Compound	Symmetry	Method	Remark	Result
tetragonal Sm2MnO4	I4/mmm	r²SCAN+U	4f moments left out	maximum local magnetic moment 3.93 μ_B; volume magnetization μ_0M 0.00 T; energy by which FM order is favored over the best competing order -49 meV per magnetic atom
Ag2Mn3F12	C2	PBE	-	maximum local magnetic moment 3.78 μ_B; volume magnetization μ_0M 0.52 T; absolute spin polarisation at the Fermi level 97 %; energy by which FM order is favored over the best competing order 12 meV per magnetic atom